First-principles data

r2SCAN+U shifted to the HSE06 gap predicts that BiMg2MnO6 (space group Cmcm) has an onset of direct absorption at 1 per μm of 3.53 eV, a calculated onset above band gap of 0.03 eV, an onset of direct absorption at 10 per μm of 3.58 eV, a direct absorption at 589 nm of 0.00 per μm and an efficiency of an ideal solar cell 0.5 μm thick by direct absorption of 1.1 %. r2SCAN+rVV10 shifted to the HSE06 gap gives TlAg2YBr6 (space group R3) an onset of direct absorption at 1 per μm of 4.18 eV, a calculated onset above band gap of 0.63 eV, an onset of direct absorption at 10 per μm of 4.37 eV, a direct absorption at 589 nm of 0.00 per μm and an efficiency of an ideal solar cell 0.5 μm thick by direct absorption of 0.1 %. r2SCAN+U shifted to the HSE06 gap predicts that MgCoP2O7 (space group P-1) has an onset of direct absorption at 1 per μm of 4.98 eV, a calculated onset above band gap of 0.03 eV, an onset of direct absorption at 10 per μm of 7.20 eV, a direct absorption at 589 nm of 0.00 per μm and an efficiency of an ideal solar cell 0.5 μm thick by direct absorption of 0.0 %. r2SCAN+U shifted to the HSE06 gap predicts that Mg2CoNpO6 (space group R3) has an onset of direct absorption at 1 per μm of 3.41 eV, a calculated onset above band gap of 0.48 eV, an onset of direct absorption at 10 per μm of 3.67 eV, a direct absorption at 589 nm of 0.00 per μm and an efficiency of an ideal solar cell 0.5 μm thick by direct absorption of 1.5 %.